r2SCAN gives AuCu5Pd6 (Cmmm) a ρλ product along the least favorable axis of 12.0 ×10⁻¹⁶ Ω m².